Calculated properties

Crystal & Method & Remark & Result \\
\hline
rhombohedral B$_{13}$C$_2$(0001) grown on tetragonal TiAl$_3$(101), fit 4 & r2SCAN+rVV10 & - & work of separation 4.17 J m⁻²; shortest interatomic distance across the interface 2.02 Å; ΔΦ (B$_{13}$C$_2$ relative to TiAl$_3$) 0.469 eV \\
fcc Pt(110) grown on γ′-Cu$_3$Al(001), fit 4 & r2SCAN+rVV10 & - & work of separation 4.44 J m⁻²; shortest interatomic distance across the interface 2.38 Å; ΔΦ (Pt relative to Cu$_3$Al) 0.919 eV \\
antifluorite Li$_2$O(111) grown on orthorhombic Sr$_2$Sn(100) & r2SCAN+rVV10 & - & work of separation 0.594 J m⁻²; shortest interatomic distance across the interface 2.47 Å; interfacial dipole energy -1.47 eV \\
hexagonal Ta$_2$AlC(0001) grown on hexagonal Cd(0001) & r2SCAN+rVV10 & - & work of separation 3.31 J m⁻²; shortest interatomic distance across the interface 3.02 Å; ΔΦ (Ta$_2$AlC relative to Cd) 1.27 eV \\
cubic PdCu$_3$(111) grown on cubic LiZn(111) & r2SCAN+rVV10 & - & work of separation 2.06 J m⁻²; shortest interatomic distance across the interface 2.38 Å; ΔΦ (PdCu$_3$ relative to LiZn) 2.01 eV \\
rhombohedral KNdTe$_2$(0001) grown on orthorhombic BaCl$_2$(001), fit 3 & r2SCAN+rVV10 & - & work of separation 0.634 J m⁻²; shortest interatomic distance across the interface 2.89 Å; interfacial dipole energy -1.69 eV \\
monoclinic tungsten trioxide-type WO$_3$(001) covered by Pd(001) & r2SCAN+rVV10 & this method failed a lab check: a work of adhesion's change between two substrates & work of separation 0.710 J m⁻²; effective work of adhesion min(W$_{sep}$, 2γ_metal) 0.709 J m⁻²; θ$_c$ 131 degrees \\
P63/mmc MoS2(0001) on I-42d CuInS2(101) & r2SCAN+rVV10 & - & work of separation 0.255 J m⁻²; shortest interatomic distance across the interface 2.30 Å; interfacial dipole energy -0.231 eV \\
hexagonal MoSe$_2$(0001) grown on rhombohedral Ba$_3$As$_2$O$_8$(0001) & r2SCAN+rVV10 & - & work of separation 0.324 J m⁻²; shortest interatomic distance across the interface 3.60 Å; interfacial dipole energy 0.359 eV \\
tetragonal Sn(101) grown on β-NaN$_3$(01$\bar{1}$2) & r2SCAN+rVV10 & this method failed a lab check: work of separation & work of separation 0.282 J m⁻² \\
monoclinic As$_2$Te$_3$(100) grown on tetragonal BaZrN$_2$(001) & r2SCAN+rVV10 & - & work of separation 0.544 J m⁻²; shortest interatomic distance across the interface 2.06 Å; interfacial dipole energy 2.10 eV \\
Fm-3m Pt(100) on P4/mmm TiAlN2(001) [rock salt (100)] & r2SCAN+rVV10 & - & work of separation 4.63 J m⁻²; shortest interatomic distance across the interface 2.41 Å; ΔΦ (Pt relative to TiAlN$_2$) 3.27 eV \\